DFT results

PBEsol on r2SCAN+rVV10 geometries run on zero-bias MIM junction of FE Hf0.5Zr0.5O2(001) (Pca2_1) with Al(111) on both sides, tFE = 8 cation layers, ordered alloy, Al (FCC) strained to match the FE, single domain, abrupt metal/FE interfaces, P = 0 for cubic fluorite (remark: the same calculation in r2SCAN+rVV10 missed its lab check; the electrode is strained by up to 6.9%; includes any change in the interface's bonding) finished: n-type SBH difference between polarization states (away from minus toward the electrode) = -0.18 eV
spin-polarized r2SCAN+rVV10 on geometries relaxed without spin run on a shorted capacitor of polar (Pca21) Hf0.5Zr0.5O2 (001) between RuAl(110) electrodes, 8 cation planes thick, ordered alloy, CsCl-type RuAl strained to fit the film, abrupt single-domain model, polarization counted from cubic fluorite, with 1/2 O removed and 1/2 N added for each outermost cation at its top interface, at the top electrode (remark: the same calculation in r2SCAN+rVV10 missed its lab check; includes any change in the interface's bonding) finished: n-type SBH difference between polarization states (away from minus toward the electrode) = -0.02 eV
PBEsol on r2SCAN+rVV10 geometries run on wurtzite Al0.67Sc0.33N(0001) capacitor with Co(0001) electrodes under short-circuit boundary conditions, abrupt-interface single-domain model, film of 8 cation layers, zigzag-chain ordering of the minority cation, hcp Co coherently strained to the film (remark: the same calculation in r2SCAN+rVV10 missed its lab check; an electrode reconstructed; includes any change in the interface's bonding) finished: n-type SBH difference between polarization states (away from minus toward the electrode) = -0.08 eV
RPBE on r2SCAN+rVV10 geometries run on shorted MIM capacitor with a wurtzite Al0.75Y0.25N(0001) dielectric and Ni(111) electrodes, monodomain ferroelectric 8 cation layers thick, fcc Ni strained to be commensurate with it, less abundant cation ordered into zigzag chains, sharp interfaces (remark: the same calculation in r2SCAN+rVV10 missed its lab check; includes any change in the interface's bonding) finished: n-type SBH difference between polarization states (away from minus toward the electrode) = -0.40 eV
LDA on r2SCAN+rVV10 geometries run on a shorted capacitor of wurtzite Al0.86Sc0.14N (0001) between Co(0001) electrodes, 8 cation planes thick, ordered alloy with zigzag chains of the rarer cation, hcp Co strained to fit the film, abrupt single-domain model (remark: the same calculation in r2SCAN+rVV10 missed its lab check; an electrode reconstructed; includes any change in the interface's bonding) finished: n-type SBH difference between polarization states (away from minus toward the electrode) = -0.19 eV
r2SCAN+rVV10 run on zero-bias MIM junction of FE Hf0.5Zr0.5O2(001) (Pca2_1) with W(110) on both sides, 8 cation layers, chemically ordered alloy, +2% biaxial epitaxial strain, body-centered cubic W strained into lattice match with the film, sharp-interface monodomain model, P relative to Fm-3m fluorite (remark: this method missed its lab check; includes any change in the interface's bonding) finished: n-type SBH difference between polarization states (away from minus toward the electrode) = -0.63 eV, λ_eff = -0.050 Å
RPBE on r2SCAN+rVV10 geometries run on shorted MIM capacitor with a wurtzite Al0.67Sc0.33N(0001) dielectric and Pt(111) electrodes, 8 cation planes thick, ordered alloy with zigzag chains of the rarer cation, fcc Pt strained to fit the film, abrupt single-domain model, with Ru in place of the metal of the electrode's first plane at its top interface, at the bottom electrode (remark: the same calculation in r2SCAN+rVV10 missed its lab check; an electrode reconstructed; includes any change in the interface's bonding) finished: n-type SBH difference between polarization states (away from minus toward the electrode) = -0.40 eV
spin-polarized r2SCAN+rVV10 on geometries relaxed without spin run on short-circuited capacitor of tetragonal P4mm PbZr0.5Ti0.5O3(001) with TiN(001) electrodes, 16 cation planes thick, ending in (Zr,Ti)O2 below and PbO above, ordered alloy, rock-salt TiN strained to fit the film, abrupt single-domain model, at the bottom electrode (remark: the same calculation in r2SCAN+rVV10 missed its lab check; the electrode is strained by up to 5.5%; sensitive to spin; carriers spilled into the film in r2SCAN+rVV10, so barriers and fields reflect a pinned band edge, not the interface; electrons in the film probably pin an interface's barrier; includes any change in the interface's bonding) finished: n-type SBH difference between polarization states (away from minus toward the electrode) = 0.53 eV
PBEsol on r2SCAN+rVV10 geometries run on a shorted capacitor of polar (Pca21) HfO2 (001) between W(110) electrodes, 8 cation planes thick, bcc W strained to fit the film, abrupt single-domain model, polarization counted from cubic fluorite, with 1 O removed for each outermost cation at its top interface, at the bottom electrode (remark: the same calculation in r2SCAN+rVV10 missed its lab check; includes any change in the interface's bonding) finished: n-type SBH difference between polarization states (away from minus toward the electrode) = -0.68 eV
LDA on r2SCAN+rVV10 geometries run on short-circuited Ir(001)/PbZr0.5Ti0.5O3(001)/Ir(001) capacitor with a tetragonal P4mm film, 16 cation planes thick, ending in (Zr,Ti)O2 below and PbO above, ordered alloy, fcc Ir strained to fit the film, abrupt single-domain model, at the bottom electrode (remark: the same calculation in r2SCAN+rVV10 missed its lab check; a band edge is near the Fermi level in r2SCAN+rVV10, so carriers may spill into the film; includes any change in the interface's bonding) finished: n-type SBH difference between polarization states (away from minus toward the electrode) = 0.87 eV
PBEsol on r2SCAN+rVV10 geometries run on capacitor stack at 0 V (film: wurtzite Zn0.67Mg0.33O (0001), both electrodes: N-terminated MoN (0001)), t = 8 cation layers, ordered zigzag chains of minority cations, MoN (NiAs type) strained to film, monodomain, abrupt interfaces (remark: the same calculation in r2SCAN+rVV10 missed its lab check; an electrode reconstructed; carriers spilled into the film in r2SCAN+rVV10, so barriers and fields reflect a pinned band edge, not the interface; includes any change in the interface's bonding) finished: n-type SBH difference between polarization states (away from minus toward the electrode) = 0.52 eV
PBEsol on r2SCAN+rVV10 geometries run on zero-bias MIM junction of FE ZrO2(001) (Pca2_1) with Ti(0001) on both sides, abrupt-interface single-domain slab with 8 cation planes, film lattice imposed in plane on hcp Ti, zero of polarization at cubic fluorite (remark: the same calculation in r2SCAN+rVV10 missed its lab check; includes any change in the interface's bonding) finished: n-type SBH difference between polarization states (away from minus toward the electrode) = 0.30 eV
PBEsol with a finer k-mesh on r2SCAN+rVV10 geometries run on a shorted capacitor of polar (Pca21) HfO2 (001) between B-ended ZrB2(0001) electrodes, 8 cation planes thick, AlB2-type ZrB2 strained to fit the film, abrupt single-domain model, polarization counted from cubic fluorite (remark: the same calculation in r2SCAN+rVV10 missed its lab check; includes any change in the interface's bonding) finished: n-type SBH difference between polarization states (away from minus toward the electrode) = -1.08 eV
LDA on r2SCAN+rVV10 geometries run on short-circuited capacitor of tetragonal P4mm PbZr0.5Ti0.5O3(001) with Ni-terminated NiAl(001) electrodes, 17 cation planes thick, ending in (Zr,Ti)O2, ordered alloy, CsCl-type NiAl strained to fit the film, abrupt single-domain model (remark: the same calculation in r2SCAN+rVV10 missed its lab check; carriers spilled into the film in r2SCAN+rVV10, so barriers and fields reflect a pinned band edge, not the interface; includes any change in the interface's bonding) finished: n-type SBH difference between polarization states (away from minus toward the electrode) = 1.22 eV
LDA on r2SCAN+rVV10 geometries run on zero-bias MIM junction of FE Hf0.5Zr0.5O2(001) (Pca2_1) with Mo(110) on both sides, 8 cation planes thick, ordered alloy, bcc Mo strained to fit the film, abrupt single-domain model, polarization counted from cubic fluorite, with 1/2 O removed and 1/2 F added for each outermost cation at its top interface, at the top electrode (remark: the same calculation in r2SCAN+rVV10 missed its lab check; includes any change in the interface's bonding) finished: n-type SBH difference between polarization states (away from minus toward the electrode) = -0.13 eV
r2SCAN+rVV10 run on shorted metal-ferroelectric-metal structure of Pca2_1 HfO2(001) with N-terminated VN(111) as top and bottom electrodes, 8-cation-layer film, NaCl-type VN coherently strained to it, single domain, atomically abrupt interfaces, cubic fluorite as the polarization reference (remark: this method missed its lab check; an electrode reconstructed; includes any change in the interface's bonding) finished: n-type SBH difference between polarization states (away from minus toward the electrode) = -2.05 eV, λ_eff = -0.117 Å